DFT (LDA) run on (100)-oriented Pd2GeSi surface in Pmn21, film thickness 5.2 Å finished: workfunction = 4.81 eV